Computed values

Crystal; System; Method; Remark; Segregation energy per solute, mean, from its most favourable site in bulk Cu (negative if bound) [eV]
N solutes at the asymmetric Σ75 52.2° (3 -4 0)/(2 -11 10) interface in fcc Cu; lowest-energy configuration from the search, coverage 4.17 nm⁻²; GGA-PBEsol; "not checked against measurements; the solute changed the boundary's structure"; -0.77